| formula | space group | case | method | remark | result |
|---|---|---|---|---|---|
| ordered BaGa0.5Al0.5 | R3m | +4.5% biaxial (0001) strain at constant perpendicular cell length | r²SCAN | - | lowest optical phonon at the zone centre (negative if imaginary) 48.61 cm⁻¹ |
| CoPt2Ni | P4/mmm | - | r²SCAN | - | lowest optical phonon at the zone centre (negative if imaginary) 104.2 cm⁻¹ |
| Li2AlRhO4 | P2/m | - | PBEsol | - | lowest optical phonon at the zone centre (negative if imaginary) 170.1 cm⁻¹ |
| B20 PtAl | - | - | SevenNet-0 (machine-learned potential) | - | lowest optical phonon at the zone centre (negative if imaginary) 65.58 cm⁻¹ |
| Ba2CuZnO4 | P4/mmm | - | PBEsol | - | lowest optical phonon at the zone centre (negative if imaginary) 70.86 cm⁻¹ |
| OF2 | I41/amd | external pressure of 0.5 GPa | rVV10 | - | lowest optical phonon at the zone centre (negative if imaginary) 25.98 cm⁻¹ |
| PdPt5Ag2 | Immm | +1.6% uniaxial strain along [001], other dimensions held | PET-OMat-S (machine-learned potential) | - | lowest optical phonon at the zone centre (negative if imaginary) 63.01 cm⁻¹ |
| Ir2Rh3Al5 | P4/mmm | - | MACE-MPA-0 (machine-learned potential) | - | lowest optical phonon at the zone centre (negative if imaginary) 62.89 cm⁻¹ |
| NiCo2Pt | P4/mmm | - | HSE06 | - | lowest optical phonon at the zone centre (negative if imaginary) 148.3 cm⁻¹ |
| SrAgO2 | P4/mmm | [001] axis strained uniaxially by -0.8% | SevenNet-l3i5 (machine-learned potential) | - | lowest optical phonon at the zone centre (negative if imaginary) 85.85 cm⁻¹ |
| Ti3Co | Immm | +4.5% [100]/[001] shear strain | r²SCAN | - | lowest optical phonon at the zone centre (negative if imaginary) 141.6 cm⁻¹ |
| RhCu3 | P-6m2 | - | HSE06 | - | lowest optical phonon at the zone centre (negative if imaginary) 72.97 cm⁻¹ |
| K2ZnO2 | I4/mmm | - | PET-OMat-S (machine-learned potential) | - | lowest optical phonon at the zone centre (negative if imaginary) 63.82 cm⁻¹; mean lattice thermal conductivity at 300 K 1.830 W/(m K); lattice thermal conductivity across the c axis at 300 K 1.492 W/(m K); lattice thermal conductivity along the c axis at 300 K 2.507 W/(m K); mean lattice thermal conductivity at 300 K with a single isotope of each element 1.842 W/(m K) |
| Na2SbO3F | I4mm | - | r²SCAN | - | lowest optical phonon at the zone centre (negative if imaginary) 66.45 cm⁻¹; mean electronic relative permittivity 2.821; long-wavelength refractive index (mean over directions) 1.679; birefringence (extraordinary less ordinary index) -0.121 |
| GaAlIn2PAs3 | Pmm2 | - | PBEsol | - | lowest optical phonon at the zone centre (negative if imaginary) 52.79 cm⁻¹ |
| CaCu2Sn2 | C2/m | [001] axis strained uniaxially by -0.5% | PBEsol | - | lowest optical phonon at the zone centre (negative if imaginary) 97.06 cm⁻¹ |
| V2PdAgS4 | P-3m1 | - | PBEsol | - | lowest optical phonon at the zone centre (negative if imaginary) 41.35 cm⁻¹ |
| La4Pt | P2/m | - | HSE06 | - | lowest optical phonon at the zone centre (negative if imaginary) 35.91 cm⁻¹ |
| AlVO4 | P2/c | - | PBEsol | - | lowest optical phonon at the zone centre (negative if imaginary) 134.6 cm⁻¹; mean electronic relative permittivity 7.036; long-wavelength refractive index (mean over directions) 2.652 |
| Si2Te | Cmcm | external pressure of 8 GPa | LDA | - | lowest optical phonon at the zone centre (negative if imaginary) 15.39 cm⁻¹ |
| Mg2CoPtCu4 | I4/mmm | - | SevenNet-l3i5 (machine-learned potential) | not the ground state | lowest optical phonon at the zone centre (negative if imaginary) 40.87 cm⁻¹ |
| Hf2TaWC4 | I4/mmm | - | PET-OMat-S (machine-learned potential) | - | lowest optical phonon at the zone centre (negative if imaginary) 98.19 cm⁻¹ |
| CaAgTeCl | R-3m | - | PET-OMat-S+D3(BJ) (machine-learned potential) | - | lowest optical phonon at the zone centre (negative if imaginary) 32.72 cm⁻¹ |
| AuInGe | F-43m | - | PBEsol | - | lowest optical phonon at the zone centre (negative if imaginary) 48.26 cm⁻¹ |